Calculated properties

a free-standing (10-10) film of 6 cation layers cut from wurtzite (P63mc) AlN (3×2 cell, bare, doped with 1 Y for Al per 92 Å² cell, dopants in the outermost cation layer) was studied in one-shot HSE06 on r2SCAN+rVV10 orbitals and geometries (remark: the same calculation in r2SCAN+rVV10 missed its lab check), where its E_seg(Y) relative to the slab's central layers (negative means segregation is preferred) equals -2.271 eV per Y.
a freestanding GaN thin film with (0001) orientation and 7 cation layers derived from the wurtzite structure (P63mc) (2×2 cell, 3 pairs of OH⁻ (+ face) and H⁺ (− face), 1 Ga → Y per 35 Å² cell, dopants in the outermost cation plane at the + face) was studied in r2SCAN+rVV10 (remark: this method missed its lab check), where its E_seg(Y) relative to the slab's central layers (negative means segregation is preferred) equals -3.623 eV per Y.
Within LDA on r2SCAN+rVV10 geometries, an m-ZrO2 (111) slab in vacuum (P21/c, 6 cation layers) (no surface passivation, Y incorporated on Zr sites of the uppermost cation layer, 2 per 49 Å² cell along with 1 oxygen vacancy) (remark: the same calculation in r2SCAN+rVV10 missed its lab check) is found to have an E_seg(Y) relative to the slab's central layers (negative means segregation is preferred) of -0.816 eV per Y.